DFT results

Formula, Space group, Functional, Magnetic moment per atom [Bohr magnetons per atom]
γ-MgH2, Pbcn, GGA-PBEsol, 0.00